Simulation summary

hybrid DFT (HSE06) predicts that N on O's site with added H near the interface of amorphous HfO2 on amorphous In3GaZn2O8 (0.5 Å into the amorphous In3GaZn2O8 from interface 1) (remark: one site in one model; a metastable level; the glass itself may hold the carrier; the passivant doesn't stay bonded at the defect; includes a wider rearrangement of the stack; this method missed its lab check) has an ε(+6/+5) − E_VBM, a-In₃GaZn₂O₈ of 1.82 eV.
DFT (r2SCAN) predicts that substitutional carbon (C_O) with additional hydrogen near the a-Al₂O₃/a-In₃GaZn₂O₈ heterointerface (in the amorphous Al₂O₃, 0.3 Å away from interface 1) (remark: one site in one model; one charge is only metastable; the glass itself may hold the carrier; the passivant doesn't stay bonded at the defect; includes a wider rearrangement of the stack; an unsure charge correction; the same calculation in HSE06 missed its lab check) has an ε(+7/+5) − E_VBM, a-In₃GaZn₂O₈ of 1.23 eV.